{"compound": "Ni2Cu3", "space_group": "C2/m", "system": "element: Ni", "method": "r2SCAN, with a core hole", "mean Ni 2p3/2 binding energy with a core hole [eV]": 851.82, "range of the Ni 2p3/2 binding energies over the sites [eV]": 0.00}